Simulation summary

Within PBE0@PBE, a B3 aluminum arsenide(110) slab (12.1 Å film) is found to have an electron affinity χ of 3.77 eV. Experiment gives AlAs (zincblende, F-43m) an electron affinity of 3.5 eV (298 K).

Within optPBE-vdW, a Cu5NiPt4(100) slab (C2/m) (13.0 Å film) is found to have a vacuum work function of 5.15 eV.

Cl5Rb2Tl (I4mm) was studied in DFT (r2SCAN), where its volume per atom equals 34.2 A^3/atom.

AsCaClZn (R-3m) was studied in MVS, where its computed electronic band gap equals 2.05 eV.

In4BiSb3S8 (R-3m) was studied in DFT-PBEsol, where its D(E) averaged from about 0.4 eV below to about 0.4 eV above EF equals 0.167 states/eV per atom.

Within DFT (r2SCAN), neutral nickel on the cobalt site (Ni_Co) (next to 6 Co and 6 Ni) in Co7Ni2 (P-31m) (27-atom cell) is found to have a D(E) averaged from about 0.4 eV below to about 0.4 eV above EF of 0.940 states/eV per atom, a spin polarization around the Fermi energy of -68.06 %, a total spin magnetic moment of the cell of 41.33 μ_B and a max. atomic spin moment ms of 2.016 μ_B.

RbBrF6 (rubidium hexafluorobromate) (R-3m) was studied in hybrid DFT (HSE06), where its E_form equals -1.45 eV per atom.

TaNb5Te8 (Pm) was studied in DFT-PBEsol, where its D(E) averaged from about 0.4 eV below to about 0.4 eV above EF equals 0.423 states/eV per atom and its alloy formation enthalpy from the P63/m parent compounds Nb3Te4 and Ta3Te4 equals -0.987 meV/atom.

Within hybrid DFT (HSE06), Mg11ScZn (C2/m) is found to have a D(E) averaged from about 0.4 eV below to about 0.4 eV above EF of 0.351 states/eV per atom.

Within hybrid DFT (HSE06), an AuLaO3(100) slab (P21/m) (11.4 Å film) is found to have a γ_surf of 0.60 J m⁻².

a CuInMgPt(110) slab (F-43m) (4.5 Å film) was studied in HSEsol (remark: doubtful: it includes the strain energy of another functional's geometry), where its γ_surf equals 1.12 J m⁻².

Within PET-OMat-S (machine-learned potential), NbPt3Ti2 (Imma) is found to have a volume per atom of 15.8 A^3/atom.